rhombohedral CsIn(CO₃)₂ in R-3c, #167
functional: PBE0
electronic band gap at the PBE0 level: 6.07 eV

CaLa2O3Te in C2/m
functional: PBE0
electronic band gap at the PBE0 level: 3.60 eV

tetragonal ZnNi(CN)₄ in I-4m2, #119
functional: PBE0
electronic band gap at the PBE0 level: 6.05 eV

rhombohedral KHoS₂ in R-3m, #166
functional: PBE0
remark: 4f levels left out
electronic band gap at the PBE0 level: 3.85 eV

tetragonal Ba₂SrCl₆ in I4/mmm, #139
functional: PBE0
electronic band gap at the PBE0 level: 7.39 eV